First-principles data

Q: What does r2SCAN give for an O atom (bonded to 2 In, 1 Ga and 1 Zn; 3.44 Å from the defect) at an O vacancy (charge 0; the missing O was bonded to 1 In, 1 Ga and 1 Zn; nearest metals Ga at 1.7 Å, In at 1.8 Å, Zn at 2.5 Å, Zn at 3.3 Å and Zn at 3.5 Å) in a-In–Ga–Zn–O with cation ratio In:Ga:Zn = 1:3:6 (remark: such values missed their lab check; a learned potential made the glass)?
A: The ¹⁷O quadrupole coupling C_Q (eQV_zz/h) is 5.73 MHz and the quadrupolar asymmetry parameter ηQ is 0.16.